Task: estimate the DFT (r2SCAN) result for an Al-on-Ga substitution (Al_Ga) in IGZO (No. 10) (row-ordered Ga/Zn, charge state 0) (remark: such values missed their lab check).
Answer: initial-state chemical shift of the O 1s binding energy with respect to the defect-free host, averaged over 3 atoms located 1.8 Å from the center of the defect -0.25 eV, initial-state chemical shift of the oxygen 1s binding energy for one atom 1.9 Å from the centre of the defect, referenced to the perfect lattice -0.23 eV, initial-state chemical shift of the oxygen 1s binding energy for one atom 2.1 Å from the centre of the defect, referenced to the perfect lattice 0.01 eV and initial-state chemical shift of the O 1s binding energy with respect to the defect-free host, averaged over 2 atoms located 3.9 Å from the center of the defect 0.05 eV

Task: estimate the RPBE//rev-vdW-DF2 result for the surface reaction Al(C₂H₅)₃Cl* + Ir(CO)₃* ⟶ Al(C₂H₅)₂Cl* + Ir(C₂H₅)(CO)₃* on the Al/Ir-terminated IrAl(110) slab (remark: this method puts whole depositions too far uphill; a bond is so stretched that an adsorbate may be little more than its pieces).
Answer: energy of reaction with all species adsorbed separately -1.02 eV